Simulation summary

Formula	Case	Theory	Remark	Result
aqueous cleavage of the Si-N bond of Si(OPO(OH)2)(OH)2-NHSiH3 (a cluster model of nitride in phosphoric acid) by HF with HCl	3 further explicit waters, etchant at 1 mol/L, its parts already together, associative path	ωB97M-V/C-PCM//B3LYP-D4	this method missed its lab check; the change with temperature is unreliable; ωB97M-V's Si-N barriers are far below those from measured etch rates	log10 of the Eyring rate per bond in s⁻¹ (80 °C, 1 mol/L of preassociated etchant) 10.0
oxidation of the Si-H bond in the SiGeSn cluster model Si(SiH3)(SnH3)(OH)-H by aqueous peracetic acid	3 further explicit waters, etchant at 1 mol/L, multistep oxidation	r2SCAN-D4/SMD//B3LYP-D4	this method missed its lab check	log10 of the Eyring rate per bond in s⁻¹ (25 °C, 1 mol/L of etchant) 2.2
Ge–Ge bond oxidation in GeH(GeH3)2-GeH3 (a germanium cluster model) by H2O2 in aqueous solution	3 further explicit waters, etchant at 1 mol/L, one-step oxidation	LC-ωPBE-D3(BJ)/SMD//B3LYP-D4	this method missed its lab check; ωB97M-V's barriers for Ge and SiGe are far above those from measured etch rates	log10 of the Eyring rate per bond in s⁻¹ (25 °C, 1 mol/L of etchant) -22.2
oxidation of the In–P bond in In(OH)2(H2O)-PH2 (a cluster model of InP) by aqueous H2O2 in the presence of H3O⁺	3 further explicit waters, etchant at 1 mol/L, its parts already together, multistep oxidation	LC-ωPBE-D3(BJ)/SMD//B3LYP-D4	this method missed its lab check; the change with temperature is unreliable; the metal has fewer neighbors than in many solids, so may react far more easily than its film; the metal may hold too few waters; ωB97M-V's barriers on metals are below measured ones	log10 of the Eyring rate per bond in s⁻¹ (80 °C, 1 mol/L of preassociated etchant) -5.6